Computed values

Calculations on SnSc4SbO (space group Cmcm) with r2SCAN yield a L* of 70, a CIE 1976 a* coordinate of -5, a b* of 5 and a C* of 7. Calculations on intermetallic Ni2Zn (space group P2/m) with r2SCAN yield a 3d-projected local density of states at the Fermi level per eV per nickel atom of 0.95 and a 3d-projected local density of states at the Fermi level per eV per zinc atom of 0.012. With r2SCAN, we obtain for Mg2Rh5GeSi2 (space group P4/mbm) a Vzz at the Mg nucleus of 1.11 ×10²¹ V/m², an electric field gradient asymmetry η at the magnesium nucleus of 0.60, a magnitude of the Mg quadrupole coupling constant of 5.33 MHz, a highest-frequency Mg NQR line of 1.51 MHz, a Vzz at the Ge nucleus of 3.03 ×10²¹ V/m² and an electric field gradient asymmetry η at the germanium nucleus of 0.00. Calculations on the magnesium iron vanadium oxide Mg14FeVO16 (space group P4/mmm) with r2SCAN+U yield an elastic tensor component C11 of 314 GPa, an elastic tensor component C12 of 92.9 GPa, an elastic tensor component C13 of 95.6 GPa, an elastic tensor component C33 of 324 GPa, an elastic tensor component C44 of 135 GPa and an elastic tensor component C66 of 137 GPa. Calculations on intermetallic Ti2VAl (space group Fm-3m) with r2SCAN yield a plasma frequency of 2.85 eV, a √⟨v_F²⟩ of 3.09 ×10⁵ m/s, a product of electrical resistivity ρ and carrier mean free path λ of 19.3 ×10⁻¹⁶ Ω m² and a spin polarization of the current of -35 %. Calculations on intermetallic Pd6AgAu2 (space group C2/m) with r2SCAN yield an incompressibility of 167 GPa. Calculations on CuLaSrSe2S (space group Cmcm) with r2SCAN+rVV10 yield an E_form of -1.9 eV atom⁻¹. With r2SCAN, we obtain for intermetallic Ti3Ta3Pt2 (space group R32) an interband imaginary permittivity ε″ at 3 eV of 14 and an interband imaginary permittivity ε″ at 5 eV of 13. With r2SCAN, we obtain for intermetallic SrLaPd2 (space group P21/m) an absorption cross section per particle volume (C_abs/V) for a small sphere immersed in water, 400 to 700 nm of 19 μm²/μm³ and an absorption cross section per particle volume (C_abs/V) for a small sphere immersed in water, 700 to 1350 nm of 7.5 μm²/μm³. With r2SCAN, we obtain for Sb3O4F (space group Cc) an E_form of -1.6 eV atom⁻¹. With r2SCAN+rVV10, we obtain for In3Na3GeI8 (space group R-3m) a number of electrons in occupied 5p states per I atom of 5.4 and a barycentre of the filled part of the I 5p band referenced to the valence band edge Ev of -2.35 eV. With r2SCAN, we obtain for intermetallic YZn5 (space group P6/mmm) an elastic tensor component C11 of 153 GPa, an elastic tensor component C12 of 61.1 GPa, an elastic tensor component C13 of 52.7 GPa, an elastic tensor component C33 of 190 GPa and an elastic tensor component C44 of 67.0 GPa.